PrCuO2 (R-3m) was studied in r²SCAN, where its O rms displacement ⟨u²⟩^(1/2) per Cartesian component at 0 K equals 5.7 pm, its O rms displacement ⟨u²⟩^(1/2) per Cartesian component at room temperature equals 9.9 pm, its Cu rms displacement ⟨u²⟩^(1/2) per Cartesian component at 0 K equals 5.0 pm, its Cu rms displacement ⟨u²⟩^(1/2) per Cartesian component at room temperature equals 11.8 pm, its Pr rms displacement ⟨u²⟩^(1/2) per Cartesian component at 0 K equals 3.7 pm and its Pr rms displacement ⟨u²⟩^(1/2) per Cartesian component at room temperature equals 10.2 pm.
Within r²SCAN, ordered Hf0.75Zr0.25O2 (I-42m) is found to have an O rms displacement ⟨u²⟩^(1/2) per Cartesian component at 0 K of 5.5 pm, an O rms displacement ⟨u²⟩^(1/2) per Cartesian component at room temperature of 8.5 pm, a Zr rms displacement ⟨u²⟩^(1/2) per Cartesian component at 0 K of 3.3 pm, a Zr rms displacement ⟨u²⟩^(1/2) per Cartesian component at room temperature of 6.7 pm, a Hf rms displacement ⟨u²⟩^(1/2) per Cartesian component at 0 K of 2.9 pm and a Hf rms displacement ⟨u²⟩^(1/2) per Cartesian component at room temperature of 6.8 pm.